## RhSn3 (Cmce)
r2SCAN results
volume: 21.9 Å^3/atom

## γ′-V2O5 (#62), temperature: 900, bands: hse06, carriers: electrons, doping: 19
perturbation theory (r2SCAN) results
optical dielectric constant (AMSET input): 5.3